formula, space group, method, result
Bi2Y6SbSe3, C2/m, r2SCAN+rVV10, Bader volume averaged over Y sites 16.7 Å^3; Bader volume averaged over Bi sites 41.6 Å^3; Bader volume averaged over Sb sites 40.7 Å^3; Bader volume averaged over Se sites 33.4 Å^3
Ga3BN4, Cm, DFT-r2SCAN, Bader volume averaged over Ga sites 8.8 Å^3; Bader volume averaged over B sites 2.4 Å^3; Bader volume averaged over N sites 12.6 Å^3
C11H14Cl2F4N2OOs, P-1, r2SCAN+rVV10, Bader volume averaged over F sites 14.9 Å^3
ZrTi2Sb, Cmcm, DFT-r2SCAN, Bader volume averaged over Zr sites 17.6 Å^3; Bader volume averaged over Ti sites 15.7 Å^3; Bader volume averaged over Sb sites 30.9 Å^3
NpAsSe, P21/m, DFT-r2SCAN, Bader volume averaged over Np sites 20.6 Å^3; Bader volume averaged over As sites 23.1 Å^3; Bader volume averaged over Se sites 27.3 Å^3
Rh9Ta2Ti, P4/mmm, DFT-r2SCAN, Bader volume averaged over Ti sites 9.0 Å^3; Bader volume averaged over Ta sites 12.0 Å^3; Bader volume averaged over Rh sites 15.3 Å^3
CoNb2S6, P-1, r2SCAN+rVV10, Bader volume averaged over Co sites 12.0 Å^3; Bader volume averaged over Nb sites 11.7 Å^3; Bader volume averaged over S sites 22.6 Å^3
ZnCo5Mn4, P4/mmm, DFT-r2SCAN, Bader volume averaged over Mn sites 10.5 Å^3; Bader volume averaged over Co sites 12.3 Å^3; Bader volume averaged over Zn sites 11.4 Å^3
La6Sb2PTe3, C2/m, r2SCAN+rVV10, Bader volume averaged over La sites 24.3 Å^3; Bader volume averaged over Sb sites 43.0 Å^3; Bader volume averaged over P sites 34.7 Å^3; Bader volume averaged over Te sites 43.5 Å^3
Ag2HP3O9, P-1, DFT-r2SCAN, Bader volume averaged over Ag sites 17.7 Å^3; Bader volume averaged over H sites 1.2 Å^3; Bader volume averaged over P sites 2.9 Å^3; Bader volume averaged over O sites 15.2 Å^3
AlPrSi2, P-3m1, DFT-r2SCAN, Bader volume averaged over Pr sites 21.4 Å^3; Bader volume averaged over Al sites 8.3 Å^3; Bader volume averaged over Si sites 27.5 Å^3
C16H12N4O4Zn, C2/c, r2SCAN+rVV10, Bader volume averaged over Zn sites 11.3 Å^3; Bader volume averaged over C sites 9.8 Å^3; Bader volume averaged over O sites 17.4 Å^3; Bader volume averaged over N sites 12.6 Å^3; Bader volume averaged over H sites 5.7 Å^3